According to HSEsol, the (001) facet of ZnVO$_3$ (Pnma, No. 62) (5.0 Å slab) has a net moment of 0.20 μB/atom.
At the HSE06 hybrid DFT level, the (0001) facet of TiZn$_3$ (P6$_3$/mmc, No. 194) (10.7 Å slab) shows a theoretical band gap of 0.00 eV.
According to r2SCAN meta-GGA, the (11$\bar{2}$0) facet of PdAu$_3$In$_3$Sn$_3$ (P3m1, No. 156) (4.4 Å slab) has a surface energy of 0.72 J/m2.
According to r2SCAN meta-GGA, Sb substituting for Te (site 2 of 4) in a sheet of TaMoTe4 (1 in 24) has a lattice constant a of 3.383 Å, a lattice constant b of 6.507 Å, a height between the outermost atoms of 4.372 Å, a mean distance from the doped site to its 3 nearest neighbours of 2.853 Å and a change in area per atom of -0.259 %.